According to r2SCAN, Al6N5P (Cm) ((001) in-plane biaxial strain of -3%) has an electron effective mass of 0.29 m₀.

According to PET-OMAD-S (machine-learned potential), CSi3 (P-4m2) (P = 6 GPa) has a lowest Γ-point phonon frequency excluding acoustic modes (imaginary reported as negative) of 214.0 1/cm.